Compound  Symmetry  Theory  Remark  Mixing energy relative to KI and LiI in the Fm-3m structure [meV atom⁻¹]
tetragonal I2KLi  P4/mmm  PET-OMAD-S (machine-learned potential)  doubtful: the cell and its end members may not have kept one structure  100.9